When the uranium beryllium silicide U4BeSi3 (space group I4/mcm, no. 140) is calculated with r²SCAN, the largest atomic magnetic moment is 1.76 μ_B, the J_s is 0.00 T, the magnitude of the spin polarization at the Fermi level is 0.0 % and the energetic preference for ferromagnetism over the lowest-lying alternative ordering is -27 meV per magnetic atom.
We ran r²SCAN on the manganese cobalt boride Mn5Co7B6 (space group Pmm2, no. 25) and found that its largest atomic magnetic moment is 2.99 μ_B, its J_s is 1.63 T, its magnitude of the spin polarization at the Fermi level is 11 % and its energetic preference for ferromagnetism over the lowest-lying alternative ordering is 69 meV per magnetic atom.
When the iron hafnium nitride Fe4HfN5 (space group R3m, no. 160) is calculated with r²SCAN, the largest atomic magnetic moment is 3.31 μ_B, the J_s is 0.00 T and the magnitude of the spin polarization at the Fermi level is 0.0 %.
We ran r²SCAN+U+rVV10 on the iron molybdenum chloride FeMoCl6 (space group Cc, no. 9) (remark: the magnetic order is undecided) and found that its largest atomic magnetic moment is 4.04 μ_B, its J_s is 0.12 T and its energetic preference for ferromagnetism over the lowest-lying alternative ordering is -41 meV per magnetic atom.
We ran r²SCAN on Mn2Cu3Be3 (space group I4/mmm) and found that its largest atomic magnetic moment is 3.41 μ_B, its J_s is 0.00 T, its magnitude of the spin polarization at the Fermi level is 0.0 % and its energetic preference for ferromagnetism over the lowest-lying alternative ordering is -120 meV per magnetic atom.
When Y9Co2Zn8 (space group Cmmm) is calculated with r²SCAN, the largest atomic magnetic moment is 1.15 μ_B, the J_s is 0.02 T, the magnitude of the spin polarization at the Fermi level is 1 % and the energetic preference for ferromagnetism over the lowest-lying alternative ordering is 0.0 meV per magnetic atom.
We ran r²SCAN+U on the strontium chromium oxide Sr3Cr4O7 (space group Cmmm, no. 65) and found that its largest atomic magnetic moment is 2.85 μ_B, its J_s is 0.00 T and its energetic preference for ferromagnetism over the lowest-lying alternative ordering is -255 meV per magnetic atom.
We ran r²SCAN on δ-titanium hydride (remark: the magnetic order is undecided) and found that its largest atomic magnetic moment is 0.16 μ_B, its J_s is 0.14 T, its magnitude of the spin polarization at the Fermi level is 13 % and its energetic preference for ferromagnetism over the lowest-lying alternative ordering is 2 meV per magnetic atom.